First-principles data

baddeleyite-type HfO2, complex formed by H in an interstitial position and La on the Hf site, charge +1, spin 1/2, about C1 symmetry, nucleus: Hf with 7 O at 2.02 to 2.47 Å, 2.05 Å from the atom with the most spin by DD-PBE0 on HSE06 geometries (remark: the isotropic part lacks core polarization) => isotropic ¹⁷⁷Hf hyperfine coupling a -21.6 MHz, axial ¹⁷⁷Hf hyperfine coupling b (A∥ = a + 2b) -0.95 MHz